Simulation summary

According to r2SCAN meta-GGA, an O atom (bonded to 1 In, 1 Ga and 2 Zn; 2.66 Å from the defect) at interstitial H (charge -1; as H on metal; nearest metals Zn at 1.7 Å, In at 1.8 Å, Ga at 2.9 Å, Zn at 3.0 Å and In at 3.2 Å) in glassy InGaZnO$_4$ (remark: not checked against measurements; a learned potential made the glass; usually not the lowest form at this charge; includes a lasting rearrangement of the glass; without the cell's charged background, about 0.2 eV higher per unit of positive charge; with the core hole its sign may differ) has an initial-state chemical shift of the O 1s binding energy from its mean in the defect-free film of -0.33 eV and an initial-state contribution to the O 1s binding energy shift, referenced to the same atom with no defect present of -0.08 eV.